crystal; case; theory; TS bond distance of the Br–Br bond cleaved in the reaction [Å]
bare (10-10) surface of GaN; etch step Br2(g) → Br (on 1 Ga) + Br (on 1 N) (Br2 breaking its Br-Br bond), 0.99 nm² cell; r2SCAN+rVV10; 2.53